transition-state theory on optB88-vdW//r²SCAN+rVV10 gives the reaction O-H* + Ru(acac)2(CO)2 → O-Ru(acac)(CO)2* + Hacac (Ru(acac)2(CO)2 = bis(acetylacetonato)dicarbonylruthenium) at a full inhibitor layer of acetic acid (bound by AcOH + OH* → C2H3O2* + H2O; 0.7 per nm²) on SiOCH model surface of methylated a-SiO2 (2.8 Si-CH3/nm², 1.4 OH/nm²) (1.45 nm² cell, gas at 10 Pa) (remark: not checked against measurements; one patch of a glass that a learned potential made; the slab may have a lower form; with estimated vibrations) an Arrhenius activation energy for desorption of the gaseous product at 250 °C of 0.98 eV and a log10 of the rate coefficient for desorption of the gaseous product in s⁻¹ at 250 °C of 9.4.